Relaxed structures from a DFT study of these cases:
- Mo(C6H6)2 adsorbed on TiN(111), with a full layer of O in the places of the next N, and H on one O in three
- the reaction Mo(C6H6)2 → Mo(C6H6)* + C6H6 on TiN(111), with a full layer of O in the places of the next N, and H on one O in three
- the reaction O-H* + Mo(C6H6)2 → O-Mo(C6H6)(C6H6·H)* on TiN(111), with a full layer of O in the places of the next N, and H on one O in three

They can include metastable forms and reference structures, such as a clean host or a free molecule. Learned potentials proposed many of the starting structures, and made any amorphous part.

A slab (C12H16MoN36O24Ti48), relaxed in r2SCAN+rVV10 with the first 48 atoms held:
137
Lattice="10.3475 0 0 -5.1737 8.9612 0 0 0 30" pbc="T T F"
O 1.725 0 6
O 6.898 0 6
O -0.862 1.494 6
O 4.312 1.494 6
O 1.725 2.987 6
O 6.898 2.987 6
O -0.862 4.481 6
O 4.312 4.481 6
O -3.449 5.974 6
O 1.725 5.974 6
O -0.862 7.468 6
O 4.312 7.468 6
Ti 3.449 0 6.95
Ti 8.623 0 6.95
Ti 0.862 1.494 6.95
Ti 6.036 1.494 6.95
Ti -1.725 2.987 6.95
Ti 3.449 2.987 6.95
Ti 0.862 4.481 6.95
Ti 6.036 4.481 6.95
Ti -1.725 5.974 6.95
Ti 3.449 5.974 6.95
Ti -4.312 7.468 6.95
Ti 0.862 7.468 6.95
N 0 0 8.17
N 5.174 0 8.17
N 2.587 1.494 8.17
N 7.761 1.494 8.17
N 0 2.987 8.17
N 5.174 2.987 8.17
N -2.587 4.481 8.17
N 2.587 4.481 8.17
N 0 5.974 8.17
N 5.174 5.974 8.17
N -2.587 7.468 8.17
N 2.587 7.468 8.17
Ti 1.725 0 9.389
Ti 6.898 0 9.389
Ti -0.862 1.494 9.389
Ti 4.312 1.494 9.389
Ti 1.725 2.987 9.389
Ti 6.898 2.987 9.389
Ti -0.862 4.481 9.389
Ti 4.312 4.481 9.389
Ti -3.449 5.974 9.389
Ti 1.725 5.974 9.389
Ti -0.862 7.468 9.389
Ti 4.312 7.468 9.389
N 0.86 1.497 10.613
N 6.034 1.497 10.612
N -1.72 2.986 10.613
N 3.453 2.987 10.613
N 0.86 4.476 10.612
N 6.034 4.476 10.612
N -1.726 5.977 10.613
N 3.447 5.977 10.612
N -4.308 7.468 10.612
N 0.866 7.467 10.612
N -1.727 8.957 10.612
N 3.447 8.957 10.611
Ti 2.585 1.492 11.835
Ti 7.761 1.491 11.835
Ti 5.175 2.986 11.849
Ti 2.585 4.479 11.835
Ti 7.76 4.478 11.835
Ti 0 5.972 11.835
Ti 5.173 5.972 11.832
Ti -2.588 7.468 11.849
Ti -0.001 8.959 11.832
Ti 5.172 8.96 11.835
Ti 0.001 2.988 11.853
Ti 2.587 7.467 11.851
N -0.858 1.5 13.071
N 4.315 1.503 13.065
N 1.711 2.986 13.07
N 6.885 2.988 13.067
N -0.856 4.468 13.07
N 4.317 4.469 13.067
N -3.442 5.981 13.065
N 1.729 5.981 13.065
N -0.875 7.467 13.067
N 4.298 7.469 13.064
N -3.442 8.95 13.067
N 1.732 8.95 13.065
Ti 0.902 1.42 14.248
Ti 6.073 1.425 14.237
Ti 3.366 2.986 14.249
Ti 8.54 2.984 14.248
Ti -1.683 5.902 14.249
Ti 3.483 5.913 14.241
Ti 0.793 7.466 14.241
Ti 5.959 7.465 14.237
Ti 3.491 0.07 14.251
Ti 8.659 0.061 14.259
Ti 0.903 4.551 14.253
Ti 6.076 4.551 14.251
O 2.587 1.49 15.271
O 7.754 1.49 15.275
O 2.589 4.479 15.274
O 7.758 4.478 15.271
O -0.002 5.974 15.275
O 5.173 5.972 15.262
O -0.001 8.959 15.263
O 5.174 8.954 15.275
O -0.001 2.985 15.383
O 5.173 2.985 15.384
O -2.588 7.466 15.384
O 2.585 7.464 15.395
H -0.002 2.983 16.345
H 5.179 2.974 16.347
H -2.599 7.466 16.347
H 2.582 7.453 16.373
H 6.746 0.504 17.177
H 3.594 5.401 17.234
H 0.305 7.302 17.236
H 4.838 7.578 17.179
C 6.516 0.034 18.125
C 4.543 7.144 18.126
C 3.837 5.914 18.157
C 0.626 7.771 18.159
C 6.943 0.637 19.333
H 7.505 1.563 19.304
Mo 2.599 7.475 19.31
C 4.853 7.813 19.335
H -4.966 8.759 19.309
H 2.891 4.423 19.418
C 3.441 5.356 19.396
H -0.187 6.205 19.421
C 0.342 7.15 19.399
C 6.65 0.022 20.575
C 3.757 6.021 20.607
C 4.464 7.25 20.576
C 0.762 7.758 20.608
H 6.989 0.475 21.499
H 4.692 7.766 21.501
H 3.446 5.6 21.555
H 0.558 7.276 21.557

A slab (C12H16MoN36O24Ti48), relaxed in r2SCAN+rVV10 with the first 48 atoms held:
137
Lattice="10.3475 0 0 -5.1737 8.9612 0 0 0 30" pbc="T T F"
O 1.725 0 6
O 6.898 0 6
O -0.862 1.494 6
O 4.312 1.494 6
O 1.725 2.987 6
O 6.898 2.987 6
O -0.862 4.481 6
O 4.312 4.481 6
O -3.449 5.974 6
O 1.725 5.974 6
O -0.862 7.468 6
O 4.312 7.468 6
Ti 3.449 0 6.95
Ti 8.623 0 6.95
Ti 0.862 1.494 6.95
Ti 6.036 1.494 6.95
Ti -1.725 2.987 6.95
Ti 3.449 2.987 6.95
Ti 0.862 4.481 6.95
Ti 6.036 4.481 6.95
Ti -1.725 5.974 6.95
Ti 3.449 5.974 6.95
Ti -4.312 7.468 6.95
Ti 0.862 7.468 6.95
N 0 0 8.17
N 5.174 0 8.17
N 2.587 1.494 8.17
N 7.761 1.494 8.17
N 0 2.987 8.17
N 5.174 2.987 8.17
N -2.587 4.481 8.17
N 2.587 4.481 8.17
N 0 5.974 8.17
N 5.174 5.974 8.17
N -2.587 7.468 8.17
N 2.587 7.468 8.17
Ti 1.725 0 9.389
Ti 6.898 0 9.389
Ti -0.862 1.494 9.389
Ti 4.312 1.494 9.389
Ti 1.725 2.987 9.389
Ti 6.898 2.987 9.389
Ti -0.862 4.481 9.389
Ti 4.312 4.481 9.389
Ti -3.449 5.974 9.389
Ti 1.725 5.974 9.389
Ti -0.862 7.468 9.389
Ti 4.312 7.468 9.389
N 0.86 1.497 10.612
N 6.033 1.497 10.613
N -1.721 2.987 10.613
N 3.454 2.986 10.613
N 0.86 4.476 10.612
N 6.033 4.476 10.612
N -1.727 5.977 10.612
N 3.447 5.977 10.613
N -4.308 7.467 10.612
N 0.866 7.468 10.612
N -1.727 8.957 10.611
N 3.447 8.957 10.611
Ti 5.172 -0.001 11.835
Ti 2.587 1.491 11.835
Ti 7.759 1.492 11.834
Ti 0.001 2.986 11.849
Ti 2.586 4.478 11.835
Ti 7.759 4.479 11.835
Ti -0.001 5.972 11.833
Ti 5.173 5.972 11.835
Ti 2.585 7.468 11.849
Ti 5.172 8.959 11.832
Ti 5.174 2.988 11.853
Ti -2.587 7.467 11.851
N -0.859 1.503 13.065
N 4.315 1.5 13.071
N 1.711 2.988 13.067
N 6.884 2.986 13.07
N -0.857 4.469 13.067
N 4.318 4.468 13.07
N -3.445 5.981 13.065
N 1.732 5.981 13.065
N -0.876 7.469 13.065
N 4.299 7.467 13.067
N -3.442 8.95 13.064
N 1.732 8.95 13.066
Ti 0.899 1.425 14.237
Ti 6.075 1.419 14.249
Ti 3.366 2.984 14.248
Ti 8.54 2.986 14.249
Ti -1.691 5.913 14.241
Ti 3.49 5.902 14.249
Ti 0.785 7.465 14.236
Ti 5.967 7.466 14.241
Ti 3.485 0.062 14.259
Ti 8.664 0.069 14.251
Ti 0.902 4.552 14.251
Ti 6.077 4.551 14.253
O 2.58 1.49 15.275
O 7.76 1.49 15.271
O -2.586 4.479 15.275
O 2.584 4.478 15.271
O -0.001 5.972 15.263
O 5.171 5.974 15.275
O 0 8.954 15.275
O 5.172 8.959 15.262
O -0.001 2.985 15.384
O 5.172 2.985 15.383
O -2.589 7.464 15.395
O 2.586 7.466 15.384
H 0.005 2.975 16.347
H 5.171 2.983 16.345
H 2.573 7.466 16.347
H -2.596 7.455 16.372
H 1.557 0.503 17.176
H -1.594 5.399 17.238
H 5.468 7.298 17.236
H -0.349 7.575 17.173
C 1.327 0.033 18.125
C -0.643 7.144 18.123
C -1.348 5.913 18.159
C 5.788 7.768 18.159
C 1.753 0.638 19.332
H 2.314 1.565 19.302
Mo -2.586 7.476 19.309
C -0.332 7.817 19.328
H 0.193 8.765 19.297
H -2.293 4.427 19.427
C -1.741 5.359 19.401
H 4.977 6.202 19.423
C 5.505 7.148 19.4
C 1.463 0.022 20.575
C -1.423 6.029 20.609
C -0.718 7.259 20.572
C -4.422 7.757 20.609
H 1.802 0.476 21.498
H -0.491 7.78 21.495
H -1.733 5.612 21.559
H 5.722 7.276 21.558

A slab (C12H16MoN36O24Ti48), relaxed in r2SCAN+rVV10 with the first 48 atoms held:
137
Lattice="10.3475 0 0 -5.1737 8.9612 0 0 0 30" pbc="T T F"
O 1.725 0 6
O 6.898 0 6
O -0.862 1.494 6
O 4.312 1.494 6
O 1.725 2.987 6
O 6.898 2.987 6
O -0.862 4.481 6
O 4.312 4.481 6
O -3.449 5.974 6
O 1.725 5.974 6
O -0.862 7.468 6
O 4.312 7.468 6
Ti 3.449 0 6.95
Ti 8.623 0 6.95
Ti 0.862 1.494 6.95
Ti 6.036 1.494 6.95
Ti -1.725 2.987 6.95
Ti 3.449 2.987 6.95
Ti 0.862 4.481 6.95
Ti 6.036 4.481 6.95
Ti -1.725 5.974 6.95
Ti 3.449 5.974 6.95
Ti -4.312 7.468 6.95
Ti 0.862 7.468 6.95
N 0 0 8.17
N 5.174 0 8.17
N 2.587 1.494 8.17
N 7.761 1.494 8.17
N 0 2.987 8.17
N 5.174 2.987 8.17
N -2.587 4.481 8.17
N 2.587 4.481 8.17
N 0 5.974 8.17
N 5.174 5.974 8.17
N -2.587 7.468 8.17
N 2.587 7.468 8.17
Ti 1.725 0 9.389
Ti 6.898 0 9.389
Ti -0.862 1.494 9.389
Ti 4.312 1.494 9.389
Ti 1.725 2.987 9.389
Ti 6.898 2.987 9.389
Ti -0.862 4.481 9.389
Ti 4.312 4.481 9.389
Ti -3.449 5.974 9.389
Ti 1.725 5.974 9.389
Ti -0.862 7.468 9.389
Ti 4.312 7.468 9.389
N 0.86 1.497 10.612
N 6.033 1.496 10.612
N -1.72 2.987 10.612
N 3.452 2.987 10.613
N 0.86 4.477 10.612
N 6.033 4.476 10.612
N -1.726 5.977 10.613
N 3.447 5.977 10.613
N -4.307 7.467 10.612
N 0.866 7.467 10.613
N -1.727 8.957 10.612
N 3.446 8.956 10.611
Ti 2.586 1.491 11.835
Ti 7.76 1.492 11.831
Ti 5.173 2.986 11.85
Ti 2.585 4.48 11.838
Ti 7.759 4.479 11.835
Ti 0 5.973 11.838
Ti 5.173 5.972 11.833
Ti -0.002 8.959 11.833
Ti 5.173 8.96 11.831
Ti 0.001 2.988 11.851
Ti -2.587 7.467 11.85
Ti 2.587 7.467 11.851
N -0.857 1.502 13.064
N 4.313 1.502 13.066
N 1.711 2.987 13.069
N 6.885 2.988 13.064
N -0.856 4.469 13.069
N 4.316 4.469 13.07
N -3.442 5.98 13.066
N 1.729 5.983 13.07
N -0.875 7.466 13.07
N 4.297 7.466 13.064
N 1.73 8.948 13.064
N -3.442 8.95 13.064
Ti 8.661 0.066 14.247
Ti 0.902 1.421 14.243
Ti 6.073 1.427 14.233
Ti 8.541 2.985 14.243
Ti 5.96 7.466 14.232
Ti 3.489 0.068 14.252
Ti 3.366 2.985 14.252
Ti 0.902 4.549 14.254
Ti 6.075 4.549 14.252
Ti -1.686 5.901 14.252
Ti 3.482 5.905 14.251
Ti 0.785 7.461 14.252
O 5.173 -0.001 15.267
O 2.582 1.488 15.274
O 7.756 1.491 15.265
O 2.586 4.477 15.275
O 7.758 4.473 15.274
O -0.002 5.971 15.275
O 5.173 5.973 15.267
O 5.173 8.956 15.264
O -0.004 2.981 15.384
O 5.175 2.981 15.385
O -2.593 7.466 15.385
O 2.592 7.475 15.395
H -0.006 2.983 16.347
H 5.18 2.965 16.348
H -2.614 7.463 16.348
H 2.635 7.544 16.362
H 6.468 0.196 17.051
H 4.694 7.177 17.055
H 0.597 0.375 17.63
H 7.774 2.214 17.662
C 6.696 0.39 18.09
C 4.76 7.482 18.091
C 7.416 1.556 18.445
C -4.947 8.7 18.425
H 3.742 5.722 18.843
H 0.523 7.566 18.811
C 4.24 6.646 19.109
C 1.063 8.463 19.093
Mo 3.322 8.729 19.393
C 0.36 0.115 19.785
C 7.666 1.841 19.81
H 0.846 1.047 20.045
H 8.224 2.728 20.087
C 4.367 7.023 20.468
C 1.315 8.744 20.458
C 7.199 0.957 20.816
C 5.019 8.237 20.806
H 3.958 6.393 21.249
H 0.972 8.064 21.228
H 5.104 8.534 21.844
H 7.403 1.168 21.859

A slab (C12H16MoN36O24Ti48), relaxed in r2SCAN+rVV10 with the first 48 atoms held:
137
Lattice="10.3475 0 0 -5.1737 8.9612 0 0 0 30" pbc="T T F"
O 1.725 0 6
O 6.898 0 6
O -0.862 1.494 6
O 4.312 1.494 6
O 1.725 2.987 6
O 6.898 2.987 6
O -0.862 4.481 6
O 4.312 4.481 6
O -3.449 5.974 6
O 1.725 5.974 6
O -0.862 7.468 6
O 4.312 7.468 6
Ti 3.449 0 6.95
Ti 8.623 0 6.95
Ti 0.862 1.494 6.95
Ti 6.036 1.494 6.95
Ti -1.725 2.987 6.95
Ti 3.449 2.987 6.95
Ti 0.862 4.481 6.95
Ti 6.036 4.481 6.95
Ti -1.725 5.974 6.95
Ti 3.449 5.974 6.95
Ti -4.312 7.468 6.95
Ti 0.862 7.468 6.95
N 0 0 8.17
N 5.174 0 8.17
N 2.587 1.494 8.17
N 7.761 1.494 8.17
N 0 2.987 8.17
N 5.174 2.987 8.17
N -2.587 4.481 8.17
N 2.587 4.481 8.17
N 0 5.974 8.17
N 5.174 5.974 8.17
N -2.587 7.468 8.17
N 2.587 7.468 8.17
Ti 1.725 0 9.389
Ti 6.898 0 9.389
Ti -0.862 1.494 9.389
Ti 4.312 1.494 9.389
Ti 1.725 2.987 9.389
Ti 6.898 2.987 9.389
Ti -0.862 4.481 9.389
Ti 4.312 4.481 9.389
Ti -3.449 5.974 9.389
Ti 1.725 5.974 9.389
Ti -0.862 7.468 9.389
Ti 4.312 7.468 9.389
N 0.861 1.497 10.614
N 6.033 1.496 10.612
N -1.719 2.987 10.611
N 3.452 2.987 10.613
N 0.861 4.476 10.613
N 6.033 4.477 10.611
N -1.727 5.978 10.612
N 3.446 5.976 10.613
N -4.307 7.467 10.612
N 0.866 7.467 10.612
N -1.728 8.958 10.612
N 3.447 8.956 10.612
Ti 2.586 1.493 11.839
Ti 7.761 1.493 11.83
Ti 5.173 2.987 11.849
Ti -2.586 4.478 11.831
Ti 2.588 4.478 11.839
Ti 0 5.974 11.834
Ti 5.171 5.974 11.834
Ti -5.173 8.959 11.834
Ti -0.001 8.958 11.833
Ti 0.001 2.987 11.851
Ti -2.587 7.469 11.851
Ti 2.587 7.466 11.851
N -0.856 1.503 13.066
N 4.313 1.504 13.068
N 1.715 2.986 13.074
N 6.888 2.986 13.058
N -0.855 4.468 13.067
N 4.314 4.467 13.068
N -3.445 5.985 13.063
N 1.729 5.983 13.07
N -0.876 7.467 13.067
N 4.298 7.466 13.067
N -3.444 8.949 13.07
N 1.73 8.947 13.063
Ti 8.662 0.066 14.244
Ti 6.072 1.43 14.229
Ti 8.538 2.986 14.246
Ti 6.071 4.541 14.232
Ti -1.685 5.904 14.242
Ti 0.779 7.465 14.25
Ti 3.488 0.068 14.252
Ti 0.902 1.421 14.25
Ti 3.371 2.986 14.266
Ti 0.902 4.549 14.252
Ti 3.489 5.903 14.25
Ti 5.952 7.468 14.25
O 5.174 0 15.268
O 2.586 1.489 15.277
O 7.759 1.49 15.261
O 2.585 4.481 15.277
O 7.758 4.48 15.262
O -0.005 5.971 15.274
O 5.175 5.97 15.269
O 5.168 8.96 15.274
O -0.007 2.985 15.387
O 5.189 2.985 15.391
O -2.59 7.461 15.386
O 2.583 7.47 15.386
H -0.007 2.983 16.349
H -2.594 7.453 16.349
H 2.579 7.474 16.349
H 5.292 2.982 16.356
H 6.008 0.987 17.125
H 6.006 4.972 17.132
H 8.448 1.127 17.558
H -1.902 4.831 17.565
C 6.366 1.097 18.141
C 6.363 4.856 18.147
C 7.759 1.144 18.394
C -2.591 4.81 18.401
H 4.38 1.118 19.014
H 4.377 4.822 19.018
C 5.445 1.144 19.215
C 5.442 4.802 19.221
Mo 6.812 2.974 19.411
C 8.231 1.226 19.727
C -2.119 4.722 19.733
H 9.295 1.268 19.924
H -1.055 4.673 19.931
C 5.915 1.228 20.549
C 5.912 4.715 20.554
C 7.309 1.264 20.804
C 7.306 4.681 20.81
H 5.213 1.272 21.372
H 5.21 4.667 21.378
H 7.67 1.343 21.823
H 7.666 4.601 21.829

A slab (C12H16MoN36O24Ti48), relaxed in r2SCAN+rVV10 with the first 48 atoms held:
137
Lattice="10.3475 0 0 -5.1737 8.9612 0 0 0 30" pbc="T T F"
O 1.725 0 6
O 6.898 0 6
O -0.862 1.494 6
O 4.312 1.494 6
O 1.725 2.987 6
O 6.898 2.987 6
O -0.862 4.481 6
O 4.312 4.481 6
O -3.449 5.974 6
O 1.725 5.974 6
O -0.862 7.468 6
O 4.312 7.468 6
Ti 3.449 0 6.95
Ti 8.623 0 6.95
Ti 0.862 1.494 6.95
Ti 6.036 1.494 6.95
Ti -1.725 2.987 6.95
Ti 3.449 2.987 6.95
Ti 0.862 4.481 6.95
Ti 6.036 4.481 6.95
Ti -1.725 5.974 6.95
Ti 3.449 5.974 6.95
Ti -4.312 7.468 6.95
Ti 0.862 7.468 6.95
N 0 0 8.17
N 5.174 0 8.17
N 2.587 1.494 8.17
N 7.761 1.494 8.17
N 0 2.987 8.17
N 5.174 2.987 8.17
N -2.587 4.481 8.17
N 2.587 4.481 8.17
N 0 5.974 8.17
N 5.174 5.974 8.17
N -2.587 7.468 8.17
N 2.587 7.468 8.17
Ti 1.725 0 9.389
Ti 6.898 0 9.389
Ti -0.862 1.494 9.389
Ti 4.312 1.494 9.389
Ti 1.725 2.987 9.389
Ti 6.898 2.987 9.389
Ti -0.862 4.481 9.389
Ti 4.312 4.481 9.389
Ti -3.449 5.974 9.389
Ti 1.725 5.974 9.389
Ti -0.862 7.468 9.389
Ti 4.312 7.468 9.389
N 0.859 1.497 10.612
N 6.034 1.497 10.612
N -1.721 2.987 10.612
N 3.453 2.987 10.612
N 0.859 4.476 10.612
N 6.034 4.477 10.612
N -1.727 5.978 10.612
N 3.447 5.977 10.612
N -4.307 7.468 10.612
N 0.867 7.467 10.612
N -1.727 8.957 10.612
N 3.447 8.957 10.612
Ti 2.584 1.492 11.832
Ti 7.76 1.491 11.832
Ti -2.586 4.48 11.832
Ti 2.585 4.479 11.833
Ti -0.002 5.973 11.833
Ti 5.173 5.974 11.833
Ti 0 8.958 11.832
Ti 5.173 8.96 11.833
Ti 0 2.988 11.853
Ti 5.174 2.987 11.853
Ti -2.587 7.468 11.853
Ti 2.587 7.468 11.852
N -0.857 1.503 13.067
N 4.316 1.501 13.065
N 1.711 2.986 13.068
N 6.886 2.986 13.065
N -0.857 4.469 13.067
N 4.317 4.47 13.066
N -3.444 5.984 13.067
N 1.73 5.983 13.067
N -0.876 7.467 13.068
N 4.298 7.467 13.067
N -3.443 8.95 13.068
N 1.731 8.948 13.067
Ti 3.491 0.072 14.25
Ti 8.663 0.07 14.248
Ti 0.903 1.421 14.247
Ti 6.077 1.421 14.246
Ti 3.367 2.986 14.247
Ti 8.537 2.986 14.248
Ti 6.076 4.55 14.249
Ti 0.901 4.551 14.248
Ti -1.684 5.901 14.247
Ti 3.491 5.9 14.248
Ti 0.779 7.466 14.247
Ti 5.953 7.468 14.246
O 2.585 1.491 15.274
O 7.76 1.491 15.274
O 5.175 2.983 15.339
O 2.583 4.479 15.272
O 7.76 4.479 15.274
O -0.001 5.972 15.275
O 5.173 5.974 15.272
O -0.001 8.959 15.274
O 5.172 8.959 15.275
O -0.002 2.985 15.381
O -2.588 7.466 15.381
O 2.586 7.466 15.382
H -0.009 2.984 16.343
H 5.183 2.964 16.307
H -2.588 7.465 16.343
H 2.582 7.472 16.343
H 3.035 4.648 18.093
H 2.763 2.164 18.168
C 3.751 2.604 18.225
C 3.907 4.012 18.181
C 5.202 4.585 18.217
H 5.32 5.659 18.157
H 4.777 0.69 18.308
C 4.893 1.767 18.304
C 6.191 2.34 18.341
C 6.345 3.749 18.297
H 7.336 4.186 18.298
H 7.065 1.701 18.376
Mo 4.97 3.237 20.042
C 3.489 3.54 21.744
H 2.424 3.719 21.662
C 4.392 4.632 21.745
H 4.017 5.645 21.664
H 3.292 1.378 21.793
C 3.981 2.213 21.818
C 5.788 4.397 21.823
H 6.479 5.231 21.801
H 5.754 0.964 21.932
C 5.377 1.979 21.896
H 7.348 2.89 21.937
C 6.28 3.07 21.898

A slab (C12H16MoN36O24Ti48, net moment 0.7 μB), relaxed in r2SCAN+rVV10 with the first 48 atoms held:
137
Lattice="10.3475 0 0 -5.1737 8.9612 0 0 0 30" pbc="T T F"
O 1.725 0 6
O 6.898 0 6
O -0.862 1.494 6
O 4.311 1.494 6
O 1.725 2.987 6
O 6.898 2.987 6
O -0.862 4.481 6
O 4.311 4.481 6
O -3.449 5.974 6
O 1.725 5.974 6
O -0.862 7.468 6
O 4.312 7.468 6
Ti 3.449 0 6.95
Ti 8.623 0 6.95
Ti 0.862 1.494 6.95
Ti 6.036 1.494 6.95
Ti -1.725 2.987 6.95
Ti 3.449 2.987 6.95
Ti 0.862 4.481 6.95
Ti 6.036 4.481 6.95
Ti -1.725 5.974 6.95
Ti 3.449 5.974 6.95
Ti -4.311 7.468 6.95
Ti 0.862 7.468 6.95
N 0 0 8.169
N 5.174 0 8.169
N 2.587 1.494 8.169
N 7.761 1.494 8.169
N 0 2.987 8.169
N 5.174 2.987 8.169
N -2.587 4.481 8.169
N 2.587 4.481 8.169
N 0 5.974 8.169
N 5.174 5.974 8.169
N -2.587 7.468 8.169
N 2.587 7.468 8.169
Ti 1.725 0 9.389
Ti 6.898 0 9.389
Ti -0.862 1.494 9.389
Ti 4.311 1.494 9.389
Ti 1.725 2.987 9.389
Ti 6.898 2.987 9.389
Ti -0.862 4.481 9.389
Ti 4.311 4.481 9.389
Ti -3.449 5.974 9.389
Ti 1.725 5.974 9.389
Ti -0.862 7.468 9.389
Ti 4.312 7.468 9.389
N 0.861 1.497 10.613
N 6.036 1.496 10.615
N -1.721 2.983 10.614
N 3.455 2.984 10.613
N 0.858 4.474 10.612
N 6.033 4.476 10.61
N -1.729 5.976 10.612
N 3.444 5.98 10.611
N -4.309 7.472 10.614
N 0.867 7.468 10.611
N -1.723 8.959 10.613
N 3.446 8.959 10.615
Ti -0.004 0.006 11.844
Ti 2.581 1.49 11.831
Ti 7.758 1.491 11.837
Ti 2.588 4.475 11.829
Ti 7.758 4.471 11.835
Ti -0.002 5.976 11.823
Ti 5.171 5.972 11.822
Ti -2.586 7.473 11.849
Ti 0.01 8.959 11.848
Ti -0.004 2.982 11.863
Ti 5.177 2.987 11.858
Ti 2.584 7.476 11.865
N -0.859 1.502 13.074
N 4.32 1.503 13.071
N 1.714 2.984 13.07
N 6.888 2.985 13.066
N -0.855 4.471 13.061
N 4.316 4.464 13.06
N -3.451 5.99 13.058
N 1.725 5.978 13.06
N -0.877 7.469 13.063
N 4.299 7.468 13.065
N -3.442 8.949 13.072
N 1.731 8.953 13.074
Ti 8.655 0.057 14.233
Ti 0.908 1.42 14.25
Ti 6.072 1.435 14.239
Ti 8.557 2.994 14.234
Ti 6.066 4.555 14.229
Ti -1.684 5.908 14.228
Ti 3.491 5.895 14.23
Ti 0.776 7.462 14.235
Ti 3.493 0.069 14.251
Ti 3.365 2.987 14.253
Ti 0.906 4.551 14.251
Ti 5.944 7.475 14.253
O 7.744 4.502 15.232
O 10.342 0.003 15.295
O 2.59 1.491 15.279
O 2.586 4.481 15.272
O -0.011 5.967 15.276
O 5.172 5.971 15.274
O 2.582 7.425 15.342
O 0.003 8.958 15.284
O 0.012 2.983 15.372
O 5.175 2.991 15.382
O -2.589 7.464 15.38
O 7.774 1.515 15.485
H -0.035 2.91 16.335
H 5.21 2.971 16.346
H 2.572 7.313 16.301
H -2.583 7.466 16.341
H 6.468 0.006 16.954
H -1.318 4.74 17.159
H 3.856 8.727 17.171
H 6.564 4.654 17.424
Mo 7.897 1.975 17.528
C -1.752 4.079 17.898
C 1.776 8.693 17.895
C 7.188 4.025 18.048
C 3.178 8.545 18.01
H 0.158 3.178 18.474
C -0.919 3.156 18.601
H -0.134 8.314 18.806
C 6.599 3.069 18.929
C 0.94 8.229 18.926
H 5.523 3.004 19.031
C 3.71 7.952 19.169
H 4.783 7.822 19.25
C 8.844 2.269 19.548
C 7.445 2.238 19.722
H -0.884 1.548 20.062
C 1.48 7.645 20.051
C 2.875 7.515 20.175
H 7.007 1.468 20.343
H 0.832 7.265 20.832
H 3.293 7.038 21.054

A slab (C12H16MoN36O24Ti48), relaxed in r2SCAN+rVV10 with the first 48 atoms held:
137
Lattice="10.3475 0 0 -5.1737 8.9612 0 0 0 30" pbc="T T F"
O 1.725 0 6
O 6.898 0 6
O -0.862 1.494 6
O 4.312 1.494 6
O 1.725 2.987 6
O 6.898 2.987 6
O -0.862 4.481 6
O 4.312 4.481 6
O -3.449 5.974 6
O 1.725 5.974 6
O -0.862 7.468 6
O 4.312 7.468 6
Ti 3.449 0 6.95
Ti 8.623 0 6.95
Ti 0.862 1.494 6.95
Ti 6.036 1.494 6.95
Ti -1.725 2.987 6.95
Ti 3.449 2.987 6.95
Ti 0.862 4.481 6.95
Ti 6.036 4.481 6.95
Ti -1.725 5.974 6.95
Ti 3.449 5.974 6.95
Ti -4.312 7.468 6.95
Ti 0.862 7.468 6.95
N 0 0 8.169
N 5.174 0 8.169
N 2.587 1.494 8.169
N 7.761 1.494 8.169
N 0 2.987 8.169
N 5.174 2.987 8.169
N -2.587 4.481 8.169
N 2.587 4.481 8.169
N 0 5.974 8.169
N 5.174 5.974 8.169
N -2.587 7.468 8.169
N 2.587 7.468 8.169
Ti 1.725 0 9.389
Ti 6.898 0 9.389
Ti -0.862 1.494 9.389
Ti 4.312 1.494 9.389
Ti 1.725 2.987 9.389
Ti 6.898 2.987 9.389
Ti -0.862 4.481 9.389
Ti 4.312 4.481 9.389
Ti -3.449 5.974 9.389
Ti 1.725 5.974 9.389
Ti -0.862 7.468 9.389
Ti 4.312 7.468 9.389
N 0.862 1.501 10.61
N 6.033 1.493 10.611
N -1.717 2.989 10.609
N 3.453 2.986 10.619
N 0.862 4.482 10.614
N 6.034 4.475 10.614
N -1.728 5.977 10.62
N 3.448 5.974 10.609
N -4.309 7.465 10.609
N 0.861 7.467 10.611
N -1.729 8.956 10.614
N 3.447 8.958 10.605
Ti 0.008 0.002 11.819
Ti 2.579 1.488 11.846
Ti 7.759 1.506 11.815
Ti 0.007 2.999 11.848
Ti 2.59 4.482 11.835
Ti 7.761 4.464 11.845
Ti -0.002 5.98 11.843
Ti 5.177 5.972 11.835
Ti -2.605 7.47 11.849
Ti 2.582 7.461 11.843
Ti -0.013 8.96 11.833
Ti 5.186 2.971 11.852
N -0.855 1.501 13.042
N 4.311 7.446 13.033
N 1.71 8.95 13.038
N 4.316 1.507 13.07
N 1.706 2.989 13.072
N 6.881 2.986 13.07
N -0.855 4.466 13.074
N 4.308 4.483 13.073
N -3.437 5.985 13.069
N 1.724 5.984 13.076
N -0.861 7.469 13.081
N -3.438 8.948 13.07
Ti 0.894 1.42 14.245
Ti 6.077 1.429 14.231
Ti 3.365 2.992 14.244
Ti 8.552 2.978 14.229
Ti 6.068 4.558 14.249
Ti 5.96 7.488 14.236
Ti 3.471 8.943 14.166
Ti 3.507 0.066 14.258
Ti 0.904 4.547 14.269
Ti -1.685 5.903 14.251
Ti 3.44 5.973 14.293
Ti 0.863 7.463 14.332
O 5.18 5.97 15.245
O 5.176 0.001 15.275
O 10.279 0.037 15.342
O 7.821 1.413 15.307
O 2.582 1.491 15.264
O 2.594 4.485 15.272
O 7.759 4.463 15.27
O -0.003 5.981 15.278
O 2.59 7.564 15.339
O -0.007 2.968 15.368
O 5.166 2.99 15.386
O -2.592 7.471 15.381
H -0.093 2.805 16.318
H 5.068 3.04 16.344
H -2.615 7.473 16.345
H 4.397 7.259 16.596
Mo 8.47 0.283 17.084
H 7.079 2.969 17.23
H 5.637 0.947 17.637
H 2.565 6.038 17.573
H 6.332 6.626 17.637
C 4.321 7.322 17.676
C 7.423 2.176 17.885
H -0.961 3.076 18.045
C 6.633 1.016 18.053
C 8.792 2.188 18.225
C 3.446 6.271 18.162
H -4.147 8.292 18.181
C 5.724 7.308 18.267
C 1.991 8.896 18.825
C 9.326 1.095 18.977
H 1.393 8.018 19.026
H 0.007 1.113 19.311
C 3.683 5.619 19.327
C 8.456 0.06 19.389
H 2.993 4.863 19.683
C 5.791 6.781 19.667
H 3.678 8.206 19.978
C 4.841 5.951 20.13
H -3.692 7.027 20.276
H 4.928 5.526 21.125
